Simulation summary

- Sn3PbF8 (Pm-3m): WC (remark: doubtful: it includes the strain energy of another functional's geometry) mixing enthalpy with respect to Fm-3m PbF2 and Fm-3m SnF2 0.348 meV atom⁻¹